Calculated properties

According to DFT-PBEsol, a neutral Sr vacancy in SrRu2IrGa4 [R-3m] (32-atom cell, from the pure elements) has a formation enthalpy of 3.41 eV.
At the HSE06+D3(BJ) level, a neutral S vacancy (site 4 of 4) in TaSn3S8 [P2/m] (24-atom cell, from the pure elements) (remark: doubtful: it includes the strain energy of another functional's geometry) shows a formation enthalpy of 2.60 eV.
According to DFT-PBEsol, a neutral Hg-on-Cd antisite in ordered Mg0.4Cd0.4Hg0.2Te [C2] (pure-element reservoirs, 30-atom supercell) has a formation enthalpy of 0.51 eV.
At the r2SCAN+D3(BJ) level, a neutral H interstitial in ZrSnS2Te2 [P-3m1] (pure-element reservoirs, 24-atom supercell) shows a formation enthalpy of 0.68 eV.